## GaN (P63mc), wurtzite structure, in tension along [10-11], other stresses relaxed
r2SCAN results
relative change in volume ΔV/V0 under 1% tensile strain: 0.5 %
relative change in volume ΔV/V0 under 2.5% tensile strain: 1.1 %
relative change in volume ΔV/V0 under 5% tensile strain: 2.3 %
relative change in volume ΔV/V0 under 7.5% tensile strain: 3.4 %
relative change in volume ΔV/V0 under 10% tensile strain: 4.7 %
relative change in volume ΔV/V0 under 12.5% tensile strain: 6.0 %